First-principles data

Q: What does r2SCAN+rVV10 with HSE06 band edges give for InSe/WS₂ bilayer?
A: The Ec(InSe) - Ec(WS₂) is -0.235 eV.

Task: estimate the r2SCAN+rVV10 with HSE06 band edges result for InOCl/GeI₂ bilayer.
Answer: Ec(InOCl) - Ec(GeI₂) -0.890 eV

Task: estimate the r2SCAN+rVV10 with HSE06 band edges result for MoSeTe/Mo₀.₅W₀.₅S₂ bilayer.
Answer: Ec(MoSeTe) - Ec(Mo₀.₅W₀.₅S₂) 0.555 eV

Task: estimate the r2SCAN+rVV10 with HSE06 band edges result for ZnPS3 on GaSe.
Answer: Ec(ZnPS₃) - Ec(GaSe) 0.0667 eV

Q: What does r2SCAN+rVV10 with HSE06 band edges give for WSTe on MoTeS (remark: unreliable, as it has next to no gap)?
A: The Ec(WSTe) - Ec(MoTeS) is 1.31 eV.

Task: estimate the r2SCAN+rVV10 with HSE06 band edges result for CdBr₂/antimonene bilayer.
Answer: Ec(CdBr₂) - Ec(antimonene) -0.0998 eV

Q: What does r2SCAN+rVV10 with HSE06 band edges give for Mo₀.₂₅W₀.₇₅Te₂/MoS₂ bilayer?
A: The Ec(Mo₀.₂₅W₀.₇₅Te₂) - Ec(MoS₂) is 0.501 eV.

Task: estimate the r2SCAN+rVV10 with HSE06 band edges result for MoTeSe/Mo₀.₇₅W₀.₂₅Se₂ bilayer.
Answer: Ec(MoTeSe) - Ec(Mo₀.₇₅W₀.₂₅Se₂) -0.407 eV

Task: estimate the r2SCAN+rVV10 with HSE06 band edges result for MoSTe/MoSe₂ bilayer.
Answer: Ec(MoSTe) - Ec(MoSe₂) 0.483 eV

Task: estimate the r2SCAN+rVV10 with HSE06 band edges result for SnS₂/BiOBr bilayer.
Answer: Ec(SnS₂) - Ec(BiOBr) -0.0693 eV

Task: estimate the r2SCAN+rVV10 with HSE06 band edges result for ScOBr/antimonene bilayer.
Answer: Ec(ScOBr) - Ec(antimonene) 0.113 eV

Task: estimate the r2SCAN+rVV10 with HSE06 band edges result for MoTe2 on ZrS3.
Answer: Ec(MoTe₂) - Ec(ZrS₃) 0.856 eV

Task: estimate the r2SCAN+rVV10 with HSE06 band edges result for SnO/MoTe₂ bilayer.
Answer: Ec(SnO) - Ec(MoTe₂) 1.52 eV

Task: estimate the r2SCAN+rVV10 with HSE06 band edges result for PtTeS/ZrSeS bilayer.
Answer: Ec(PtTeS) - Ec(ZrSeS) -0.370 eV

Task: estimate the r2SCAN+rVV10 with HSE06 band edges result for ZrSeS/HfSe₂ bilayer.
Answer: Ec(ZrSeS) - Ec(HfSe₂) -0.113 eV

Q: What does r2SCAN+rVV10 with HSE06 band edges give for HfSSe/MoSeS bilayer?
A: The Ec(HfSSe) - Ec(MoSeS) is -0.428 eV.